DFT results

1. PbCrO4 in P21/c: r²SCAN shifted to the HSE06 gap n_∞ 2.33, optical dielectric constant 5.41, 589 nm refractive index 2.47, Δn (long-wavelength limit) 0.174, birefringence Δn at 589 nm 0.243, V-number 10; vs lab value: refractive index = 2.36 (crocoite, at 589 nm, single value), size of the birefringence = 0.37 (chrome yellow pigment)
2. DyTlPo2 in R-3m: r²SCAN+rVV10 shifted to the HSE06 gap n_∞ 3.30, optical dielectric constant 10.9, 589 nm refractive index 4.31, Δn (long-wavelength limit) 0.053, birefringence Δn at 589 nm 0.055, direct absorption edge (α = 1 μm⁻¹) 2.08 eV
3. Sr3Nb2VO9 in P-3m1: r²SCAN+U shifted to the HSE06 gap n_∞ 2.81, optical dielectric constant 7.91, 589 nm refractive index 1.40, Δn (long-wavelength limit) 0.199, birefringence Δn at 589 nm 1.694, direct absorption edge (α = 1 μm⁻¹) 1.48 eV
4. LiBaB3S6 in Cc: r²SCAN shifted to the HSE06 gap n_∞ 2.05, optical dielectric constant 4.21, 589 nm refractive index 2.13, Δn (long-wavelength limit) 0.354, birefringence Δn at 589 nm 0.410, V-number 18